PBEsol on HSE06 geometries run on wurtzite aluminium nitride (No. 186), magnesium-hydrogen pair (Mg_Al–Hᵢ), charge -1, spin 1/2, about Cs symmetry, nucleus: Al with 4 N at 1.87 to 1.92 Å and 1 H at 1.97 Å, 1.97 Å from the atom with the most spin, mean of 2 alike (remark: this charge is never the stable one) finished: ²⁷Al CQ = -1.53 MHz, spin-up minus spin-down electron count in the atom's Voronoi cell = 0.008 electrons